First-principles data

- Mo0.25W0.75Te2 on HfNBr: r2SCAN+rVV10 with HSE06 band edges (remark: this method failed a lab check: barrier for holes) hole barrier from the lower sheet into the upper -2.23 eV
- 1L-arsenene/1L-In2Se3-tet: r2SCAN+rVV10 with HSE06 band edges (remark: this method failed a lab check: barrier for holes) hole barrier from the lower sheet into the upper 0.216 eV
- 1L-phosphorene/1L-PtTe₂: r2SCAN+rVV10 with HSE06 band edges (remark: this method failed a lab check: barrier for holes) hole barrier from the lower sheet into the upper 0.730 eV
- 1L-PdS₂/1L-MoSeS: r2SCAN+rVV10 with HSE06 band edges (remark: this method failed a lab check: barrier for holes) hole barrier from the lower sheet into the upper -0.0570 eV
- 1L-TeO₂/1L-ZrSe₂: r2SCAN+rVV10 with HSE06 band edges (remark: this method failed a lab check: barrier for holes) hole barrier from the lower sheet into the upper 0.643 eV
- 1L-WTeSe/1L-PtTeSe: r2SCAN+rVV10 with HSE06 band edges (remark: this method failed a lab check: barrier for holes) hole barrier from the lower sheet into the upper -0.180 eV
- HgI2 on PtSe2: r2SCAN+rVV10 with HSE06 band edges (remark: this method failed a lab check: barrier for holes) hole barrier from the lower sheet into the upper 0.599 eV
- 1L-HfSe₂/1L-MoSSe: r2SCAN+rVV10 with HSE06 band edges (remark: this method failed a lab check: barrier for holes) hole barrier from the lower sheet into the upper 0.267 eV
- 1L-GaSe/1L-In2Se3-tet: r2SCAN+rVV10 with HSE06 band edges (remark: this method failed a lab check: barrier for holes) hole barrier from the lower sheet into the upper 0.861 eV
- 1L-MoSi₂N₄/1L-GaGeTe: r2SCAN+rVV10 with HSE06 band edges (remark: this method failed a lab check: barrier for holes) hole barrier from the lower sheet into the upper 0.715 eV
- 1L-phosphorene/1L-ZrNCl: r2SCAN+rVV10 with HSE06 band edges (remark: this method failed a lab check: barrier for holes) hole barrier from the lower sheet into the upper -2.01 eV
- 1L-GaTe/1L-ZrNI: r2SCAN+rVV10 with HSE06 band edges (remark: this method failed a lab check: barrier for holes) hole barrier from the lower sheet into the upper 0.211 eV
- 1L-MoSi₂N₄/1L-SnSe₂: r2SCAN+rVV10 with HSE06 band edges (remark: this method failed a lab check: barrier for holes) hole barrier from the lower sheet into the upper -0.504 eV
- 1L-MgBr₂/1L-PtSSe: r2SCAN+rVV10 with HSE06 band edges (remark: this method failed a lab check: barrier for holes) hole barrier from the lower sheet into the upper 2.08 eV
- 1L-PbO/1L-GeH: r2SCAN+rVV10 with HSE06 band edges (remark: this method failed a lab check: barrier for holes) hole barrier from the lower sheet into the upper 0.235 eV
- 1L-LaOCl/1L-BiOBr: r2SCAN+rVV10 with HSE06 band edges (remark: this method failed a lab check: barrier for holes) hole barrier from the lower sheet into the upper 0.125 eV
- 1L-MoSe₂/1L-ZrSeS: r2SCAN+rVV10 with HSE06 band edges (remark: this method failed a lab check: barrier for holes) hole barrier from the lower sheet into the upper -0.598 eV
- 1L-MgI₂/1L-MgAl₂S₄: r2SCAN+rVV10 with HSE06 band edges (remark: this method failed a lab check: barrier for holes) hole barrier from the lower sheet into the upper 0.808 eV
- PbI2 on SiH: r2SCAN+rVV10 with HSE06 band edges (remark: this method failed a lab check: barrier for holes) hole barrier from the lower sheet into the upper 1.23 eV
- BiOBr on PtSTe: r2SCAN+rVV10 with HSE06 band edges (remark: this method failed a lab check: barrier for holes) hole barrier from the lower sheet into the upper 2.95 eV
- 1L-GaGeTe/1L-PdS₂: r2SCAN+rVV10 with HSE06 band edges (remark: this method failed a lab check: barrier for holes) hole barrier from the lower sheet into the upper -0.873 eV
- 1L-CdBr₂/1L-MoSTe: r2SCAN+rVV10 with HSE06 band edges (remark: this method failed a lab check: barrier for holes) hole barrier from the lower sheet into the upper 3.18 eV
- 1L-GeH/1L-antimonene: r2SCAN+rVV10 with HSE06 band edges (remark: this method failed a lab check: barrier for holes) hole barrier from the lower sheet into the upper 0.246 eV
- 1L-CdBr₂/1L-In2Se3-tet: r2SCAN+rVV10 with HSE06 band edges (remark: this method failed a lab check: barrier for holes) hole barrier from the lower sheet into the upper 2.41 eV